Simulation summary

## MnNi$_3$S$_4$ [P$\bar{4}$3m, #215]
r²SCAN results
√⟨u²⟩ per Cartesian component for Ni at 298 K: 0.100 angstrom
√⟨u²⟩ per Cartesian component for Mn at 298 K: 0.077 angstrom
√⟨u²⟩ per Cartesian component for S at 298 K: 0.094 angstrom

## AgCuAl2Te4 [I-42m]
r2SCAN+rVV10 results
√⟨u²⟩ per Cartesian component for Ag at 298 K: 0.155 angstrom
√⟨u²⟩ per Cartesian component for Cu at 298 K: 0.136 angstrom
√⟨u²⟩ per Cartesian component for Al at 298 K: 0.113 angstrom
√⟨u²⟩ per Cartesian component for Te at 298 K: 0.112 angstrom

## CsCl-type TlSm
r²SCAN results
√⟨u²⟩ per Cartesian component for Sm at 298 K: 0.119 angstrom
√⟨u²⟩ per Cartesian component for Tl at 298 K: 0.132 angstrom

## patronite VS4 [C2/c]
r2SCAN+rVV10 results
√⟨u²⟩ per Cartesian component for V at 298 K: 0.112 angstrom
√⟨u²⟩ per Cartesian component for S at 298 K: 0.131 angstrom

## FeGeF6 [P-1]
r2SCAN+U results
√⟨u²⟩ per Cartesian component for Fe at 298 K: 0.094 angstrom
√⟨u²⟩ per Cartesian component for Ge at 298 K: 0.086 angstrom
√⟨u²⟩ per Cartesian component for F at 298 K: 0.121 angstrom

## I-phase MoCu$_2$S$_4$
r2SCAN+rVV10 results
√⟨u²⟩ per Cartesian component for Cu at 298 K: 0.122 angstrom
√⟨u²⟩ per Cartesian component for Mo at 298 K: 0.090 angstrom
√⟨u²⟩ per Cartesian component for S at 298 K: 0.114 angstrom

## CuNO$_3$ [R$\bar{3}$c, #167]
r²SCAN results
√⟨u²⟩ per Cartesian component for Cu at 298 K: 0.122 angstrom
√⟨u²⟩ per Cartesian component for N at 298 K: 0.108 angstrom
√⟨u²⟩ per Cartesian component for O at 298 K: 0.123 angstrom

## PbBiO2Cl [Cmcm]
r²SCAN results
√⟨u²⟩ per Cartesian component for Pb at 298 K: 0.100 angstrom
√⟨u²⟩ per Cartesian component for Bi at 298 K: 0.092 angstrom
√⟨u²⟩ per Cartesian component for O at 298 K: 0.101 angstrom
√⟨u²⟩ per Cartesian component for Cl at 298 K: 0.146 angstrom

## Co$_5$V$_4$Sb$_5$ [I$\bar{4}$, #82]
r²SCAN results
√⟨u²⟩ per Cartesian component for V at 298 K: 0.065 angstrom
√⟨u²⟩ per Cartesian component for Co at 298 K: 0.065 angstrom
√⟨u²⟩ per Cartesian component for Sb at 298 K: 0.065 angstrom

## Rb$_6$O$_2$Se [P31m, #157]
r2SCAN+rVV10 results
√⟨u²⟩ per Cartesian component for Rb at 298 K: 0.173 angstrom
√⟨u²⟩ per Cartesian component for O at 298 K: 0.175 angstrom
√⟨u²⟩ per Cartesian component for Se at 298 K: 0.157 angstrom

## AgDyTe$_2$ [P$\bar{4}$2$_1$m, #113]
r2SCAN+rVV10 results
√⟨u²⟩ per Cartesian component for Ag at 298 K: 0.158 angstrom
√⟨u²⟩ per Cartesian component for Dy at 298 K: 0.107 angstrom
√⟨u²⟩ per Cartesian component for Te at 298 K: 0.109 angstrom

## Bi$_2$Sr$_4$O [I4mm, #107]
r2SCAN+rVV10 results
√⟨u²⟩ per Cartesian component for Sr at 298 K: 0.112 angstrom
√⟨u²⟩ per Cartesian component for Bi at 298 K: 0.103 angstrom
√⟨u²⟩ per Cartesian component for O at 298 K: 0.160 angstrom

## ZnKAs [P$\bar{6}$m2, #187]
r2SCAN+rVV10 results
√⟨u²⟩ per Cartesian component for K at 298 K: 0.135 angstrom
√⟨u²⟩ per Cartesian component for Zn at 298 K: 0.106 angstrom
√⟨u²⟩ per Cartesian component for As at 298 K: 0.116 angstrom

## Li16Ta2ON8 [R-3]
r²SCAN results
√⟨u²⟩ per Cartesian component for Li at 298 K: 0.107 angstrom
√⟨u²⟩ per Cartesian component for Ta at 298 K: 0.056 angstrom
√⟨u²⟩ per Cartesian component for O at 298 K: 0.077 angstrom
√⟨u²⟩ per Cartesian component for N at 298 K: 0.077 angstrom

## ScSbO$_4$ [P2$_1$/c, #14]
r²SCAN results
√⟨u²⟩ per Cartesian component for Sc at 298 K: 0.067 angstrom
√⟨u²⟩ per Cartesian component for Sb at 298 K: 0.050 angstrom
√⟨u²⟩ per Cartesian component for O at 298 K: 0.074 angstrom

## SrMn3(P2O7)2 [P21/c]
r2SCAN+U results
√⟨u²⟩ per Cartesian component for Sr at 298 K: 0.094 angstrom
√⟨u²⟩ per Cartesian component for Mn at 298 K: 0.084 angstrom
√⟨u²⟩ per Cartesian component for P at 298 K: 0.072 angstrom
√⟨u²⟩ per Cartesian component for O at 298 K: 0.095 angstrom

## β-Li$_3$BN$_2$
r²SCAN results
√⟨u²⟩ per Cartesian component for Li at 298 K: 0.119 angstrom
√⟨u²⟩ per Cartesian component for B at 298 K: 0.086 angstrom
√⟨u²⟩ per Cartesian component for N at 298 K: 0.099 angstrom

## K$_2$P$_3$ [Fmmm, #69]
r2SCAN+rVV10 results
√⟨u²⟩ per Cartesian component for K at 298 K: 0.151 angstrom
√⟨u²⟩ per Cartesian component for P at 298 K: 0.141 angstrom

## TaF5 [C2/m]
r2SCAN+rVV10 results
√⟨u²⟩ per Cartesian component for Ta at 298 K: 0.110 angstrom
√⟨u²⟩ per Cartesian component for F at 298 K: 0.144 angstrom

## Sr$_5$Si$_2$P$_6$ [Pbam, #55]
r2SCAN+rVV10 results
√⟨u²⟩ per Cartesian component for Sr at 298 K: 0.097 angstrom
√⟨u²⟩ per Cartesian component for Si at 298 K: 0.085 angstrom
√⟨u²⟩ per Cartesian component for P at 298 K: 0.089 angstrom

## Rb$_2$ZrI$_6$O$_{18}$ [R$\bar{3}$, #148]
r²SCAN results
√⟨u²⟩ per Cartesian component for Rb at 298 K: 0.138 angstrom
√⟨u²⟩ per Cartesian component for Zr at 298 K: 0.096 angstrom
√⟨u²⟩ per Cartesian component for I at 298 K: 0.102 angstrom
√⟨u²⟩ per Cartesian component for O at 298 K: 0.136 angstrom

## SrCl2·2H2O [C2/c]
r2SCAN+rVV10 results
√⟨u²⟩ per Cartesian component for Sr at 298 K: 0.146 angstrom
√⟨u²⟩ per Cartesian component for O at 298 K: 0.150 angstrom
√⟨u²⟩ per Cartesian component for H at 298 K: 0.209 angstrom
√⟨u²⟩ per Cartesian component for Cl at 298 K: 0.148 angstrom

## MnBa$_2$O$_3$F [P4/nmm, #129]
r2SCAN+U results
√⟨u²⟩ per Cartesian component for Ba at 298 K: 0.083 angstrom
√⟨u²⟩ per Cartesian component for Mn at 298 K: 0.072 angstrom
√⟨u²⟩ per Cartesian component for O at 298 K: 0.094 angstrom
√⟨u²⟩ per Cartesian component for F at 298 K: 0.130 angstrom

## TaNiB2 [Pnma]
r²SCAN results
√⟨u²⟩ per Cartesian component for Ta at 298 K: 0.048 angstrom
√⟨u²⟩ per Cartesian component for Ni at 298 K: 0.055 angstrom
√⟨u²⟩ per Cartesian component for B at 298 K: 0.061 angstrom